First-principles data

CdHgTe2 (Cm, monoclinic), Cm order with 56% unlike pairs; PBE (remark: doubtful: it includes the strain energy of another functional's geometry); energy relative to the Cm order with 39% unlike pairs: -0.959 meV/atom
Al2As3Ga (Cm, monoclinic); r²SCAN; energy relative to the Cm order with 39% unlike pairs: 0.923 meV/atom
MgZn2O3 (Cm), Cm order with 44% unlike pairs; rigid-ion Morse (force field); energy relative to the Cm order with 39% unlike pairs: 0.359 meV/atom
Ge2SeTe (Cm, monoclinic), Cm order with 50% unlike pairs; r²SCAN; energy relative to the Cm order with 39% unlike pairs: -7.171 meV/atom
GaInSb2 (Cm, monoclinic); r2SCANh (remark: doubtful: it includes the strain energy of another functional's geometry); energy relative to the Cm order with 39% unlike pairs: 8.833 meV/atom
AlGa2P3 (Imm2, orthorhombic); PET-OMAD-S (machine-learned potential); energy relative to the Cm order with 39% unlike pairs: 0.966 meV/atom
GaAl2N3 (Cm), Cm order with 44% unlike pairs; revPBE+D3 (remark: doubtful: it includes the strain energy of another functional's geometry); energy relative to the Cm order with 39% unlike pairs: 0.930 meV/atom